First-principles data

r2SCAN+rVV10 run on clean AlN(11-20), neutral C atom on N's site, 1.07 nm² cell finished: mean length of the C atom's bonds to the host (in the top atomic layer) = 1.93 Å, mean length of the C atom's bonds to the host (in the second atomic layer) = 1.96 Å, mean length of the C atom's bonds to the host (in the third atomic layer) = 1.96 Å, mean length of the C atom's bonds to the host (in the fourth atomic layer) = 1.96 Å, mean length of the C atom's bonds to the host (in the fifth atomic layer) = 1.96 Å
r2SCAN+rVV10 run on clean Si(001)-2×1, strained by +1.5% in its plane, neutral C atom on Si's site, 2.44 nm² cell finished: mean length of the C atom's bonds to the host (in the top atomic layer) = 1.85 Å, mean length of the C atom's bonds to the host (in the second atomic layer) = 1.99 Å, mean length of the C atom's bonds to the host (in the third atomic layer (between the dimer rows)) = 2.04 Å, mean length of the C atom's bonds to the host (in the third atomic layer (under a dimer row)) = 1.97 Å, mean length of the C atom's bonds to the host (in the fourth atomic layer (between the dimer rows)) = 2.04 Å, mean length of the C atom's bonds to the host (in the fourth atomic layer (under a dimer row)) = 1.99 Å
r2SCAN+rVV10 run on clean GaAs(001)-c(4×4)α, neutral C atom on As's site, 1.28 nm² cell finished: mean length of the C atom's bonds to the host (in the top atomic layer) = 1.95 Å, mean length of the C atom's bonds to the host (in the second atomic layer (a fourfold site)) = 2.01 Å, mean length of the C atom's bonds to the host (in the second atomic layer (a fourfold site next to two anions)) = 2.05 Å, mean length of the C atom's bonds to the host (in the second atomic layer (a threefold site)) = 1.97 Å, mean length of the C atom's bonds to the host (in the second atomic layer (a threefold site next to one anion)) = 1.97 Å, mean length of the C atom's bonds to the host (in the fourth atomic layer) = 2.01 Å
r2SCAN+rVV10 run on pristine mixed-dimer-terminated InP(001)-2×4, neutral C atom on P's site, 2.77 nm² cell (remark: a carrier lies partly on the slab's underside) finished: mean length of the C atom's bonds to the host (in the third atomic layer) = 2.22 Å, mean length of the C atom's bonds to the host (in the fifth atomic layer) = 2.21 Å, mean length of the C atom's bonds to the host (in the seventh atomic layer) = 2.21 Å
r2SCAN+rVV10 run on clean Si(001)-2×1 whose outermost atomic layer is As, reaction C (adatom) + As (top layer) → C (top layer) + As (adatom) (incorporation of an adatom), 2.36 nm² cell finished: mean length of the C atom's bonds to the host (as an adatom) = 1.85 Å, mean length of the C atom's bonds to the host (in the top layer) = 1.90 Å
r2SCAN+rVV10 run on Cl-covered Ge(001)-2×1, neutral C atom on Ge's site, 1.28 nm² cell finished: mean length of the C atom's bonds to the host (in the sixth atomic layer) = 2.10 Å, mean length of the C atom's bonds to the host (in the ninth atomic layer) = 2.10 Å